crystal	case	functional	remark	result
Mg and Ti co-doped wurtzite AlN (25% and 25% of cation sites, respectively)	unstressed, disorder represented by a single Al₂₄Mg₁₂Ti₁₂N₄₈ quasirandom cell	r2SCAN+rVV10	-	density ρ 3.341 g/cc; effective polar phonon frequency perpendicular to the c axis 616 1/cm; effective polar phonon frequency along c 530 1/cm
gaseous RhCp(chd)	name: (1,3-cyclohexadiene)(cyclopentadienyl)rhodium	B2GP-PLYP-D3(BJ)//ωB97X-D3(BJ)	not checked against measurements; the ion is at best metastable	adiabatic EA with rearrangement of the anion -0.56 eV; VDE (rearranged anion) 1.46 eV
gaseous RhCl(CO)	name: carbonylchlororhodium	ωB97M-V//ωB97X-D3(BJ)	-	Rh 4d character of the excess-electron orbital in the relaxed anion 53 %; Rh 5s character of the excess-electron orbital in the relaxed anion 38 %; RMS orbital radius of the additional electron in the relaxed negative ion 1.6 Å
gas-phase dissociation BMe2(NEtMe) → BMe2 + NEtMe	-	CCSD(T)//ωB97X-D3(BJ)	not checked against measurements	bond strength (BDE, 0 K) 5.32 eV
BCl₃ adsorption complex on Si₀.₅Ge₀.₅(100)-(2x1) at an chlorine coverage of one atom per dimer atom	molecular adsorption, coverage 0.82 nm⁻²	RPBE-D3//r2SCAN+rVV10	not checked against measurements; one random arrangement of the alloy	adsorption energy (negative if bound) -0.22 eV
second intermediate in the aqueous cleavage of the Si-N bond of Si(NH2)2-NH in the ring Si(NH2)2NH(SiH2NH)2 (a cluster model of silicon nitride) by HF with H3O⁺	3 further explicit waters, etchant at 1 mol/L, its parts already together, associative path; at this point: adduct	ωB97M-V/SMD//B3LYP-D4	-	Wiberg bond index of the Si–N bond to the leaving group 0.66; intrinsic atomic orbital partial charge on the central silicon atom 1.76 e; leaving-nitrogen IAO charge -1.20 e
one Nb atom on suspended single-layer 1H-MoS₂ with a vacancy cluster of one Mo plus three nearest-neighbour S atoms, cut from the top face	-	r2SCAN+rVV10	this method missed its lab check	E_sheet + E_free atom − E_sheet+atom at the most stable site 8.58 eV; transition-state energy for penetration relative to the free atom -6.81 eV; formation energy at the most stable site, referenced to bulk Nb -1.81 eV; energy at the through-sheet saddle point with respect to bulk niobium -0.05 eV; most favorable site energy, adatom on the perfect sheet as reference -5.92 eV; transition-state energy of through-layer migration, adatom on the pristine layer as reference -4.16 eV
monoclinic (P21/c) HfO2 with Si on 6.25% of the cation sites	clamped to the polar phase's (111) plane at -3% biaxial strain, in its own lowest orientation, one quasi-random Hf30Si2O64 cell	GGA-PBEsol	not checked against measurements; the monoclinic phase is strongly distorted	shortest lattice parameter of the pseudocubic cell 4.982 Å; intermediate edge length of the pseudocubic cell 5.111 Å; length of the longest pseudocubic cell edge 5.324 Å
low-density a-InGaZnO₄ model with ρ = 5.53 g·cm⁻³	O atom (bonded to 1 In and 2 Ga; 2.72 Å from the defect) at an O vacancy holding one H (charge -1; as H on metal; the missing O was bonded to 2 In and 1 Ga; nearest metals Ga at 2.0 Å, In at 2.6 Å, In at 2.9 Å, Ga at 2.9 Å and Zn at 3.3 Å)	LAK on r2SCAN geometries	such values missed their lab check; a learned potential made the glass; metals trap two of the electrons, and in HSE06 such forms are almost never as stable as charge +1	¹⁷O quadrupolar coupling constant C_Q 4.83 MHz
a-Al₂O₃ between two TiN(001) contacts (5.2 extra O/nm²)	Al atom (bonded to 5 O at 1.76 to 2.00 Å; 2.2 Å from the defect's centre; 4.0 Å into the amorphous Al2O3 from the electrode's outer plane) at an O vacancy (3.9 Å into the amorphous Al2O3 from the electrode's outer plane) in a stack	LAK ΔSCF on r2SCAN geometries	atoms' shifts narrowly missed their lab check; one small model of the interface; the stack has a lower, rebuilt form; the shift's zero is unsure by a few tenths of an eV; the frozen core made Al's shifts 12% off in test molecules	ΔBE(Al 2p) vs. the defect-free a-Al₂O₃ average at 3–5.5 Å from the metal 0.10 eV
rock-salt AlN with 12.5% Ge substitution and 4.17% compensating cation vacancies (both per cation site)	unstressed, disorder represented by a single Al₄₀Ge₆N₄₈ quasirandom cell	r2SCAN+rVV10	-	average Bader charge of Al 2.54 e; average Bader charge of Ge 2.20 e; average Bader charge of N -2.39 e
Heusler LiRhGa₂	crystal structure from r2SCAN	HSE06 + Boltzmann transport with a constant relaxation time	the same calculation in r2SCAN missed its lab check on Hall coefficients for a constant mean free path	ordinary RH at 295 K (low-field limit, negative if electron-like) 0.928 ×10⁻¹⁰ m³/C